DFT results

Compound, System, Functional, Remark, Spin-resolved specific resistance (spin up) [fΩ m²], Spin-down specific resistance [fΩ m²]
Ru-substituted Σ5 (210)[001] STGB (Al site) of CsCl-type RuAl, areal solute density 2.51 atoms/nm², PBEsol + Landauer transport, the same calculation in r2SCAN missed its lab check on pure metals' clean boundaries; the functionals differ on the solute's moment; may not be converged; its magnetic state is unsure, 3.70, 3.70